Computed values

DFT (r2SCAN) run on Br1 Cs1 O4 [I4₁/amd, no. 141] (remark: doubtful) finished: hole mass (harmonic mean over directions) = 4.487 m_e
HSE12s run on B1 Br1 Mg2 N2 [C2/c, no. 15] finished: computed smallest direct gap = 5.213 eV
HISS run on Y2InP [R-3m], (11-20) surface, 7.7 Å film finished: computed band gap = 0.0 eV
vdW-DF-cx run on orthorhombic NiGe, (010) surface, 6.9 Å thin film finished: density of states within about 0.4 eV of the Fermi level = 0.524 states/eV per atom
optB86b-vdW run on Zn₂SiO₄-II, Se atom occupying a Zn lattice site (SeZn), 1 out of 12 (remark: doubtful: it includes the strain energy of another functional's geometry) finished: substitution energy = 4.8 eV
hybrid DFT (HSE06) run on Al1 Cu4 Zn1 [C2/m, no. 12], (010) surface, 7.0 Å thin film (remark: doubtful) finished: density of states within about 0.2 eV of the Fermi level = 0.291 states/eV per atom
SevenNet-l3i5 (machine-learned potential) run on Bi3Se4 [R-3m], Zr substituting for Bi (site 2 of 2), 1 in 12 (remark: doubtful: it includes the strain energy of another functional's geometry) finished: substitution energy = -1.5 eV
DFT (r2SCAN) run on Cd3 Mg2 Te5 [Imm2, no. 44], (100) surface, 6.9 Å thin film finished: electron affinity = 3.4 eV
hybrid DFT (HSE06) run on Cd1 Mg2 Te4 Zn1 [R3m, no. 160], neutral antisite Te on the Cd sublattice (TeCd), 32 atoms per supercell finished: mean outward shift of the defect site's first shell of neighbours = 0.138 Å, largest shift of a host atom = 0.333 Å
HSEsol run on B1 N2 Ti4 [Cmcm, no. 63], neutral N vacancy (VN), 42 atoms per supercell finished: density of states within about 0.4 eV of the Fermi level = 0.329 states/eV per atom
DFT (r2SCAN) run on Cu1 Sc1 Sr1 Te3 [P2₁/m, no. 11], neutral Te vacancy (VTe) (4-fold site), 24-atom simulation cell, with respect to the elemental phases finished: formation energy = 2.9 eV
r2SCAN+rVV10 run on Al7 Cu4 Ni1 O16 [C222₁, no. 20], intermediate pair configuration (remark: doubtful: it includes the strain energy of another functional's geometry) finished: interaction energy of the pair (negative for attraction) = 0.345 eV